Simulation summary

compound; symmetry; theory; heat of formation [eV/atom]
ordered In0.25Al0.75As; I-42m; r2SCAN+rVV10; -0.54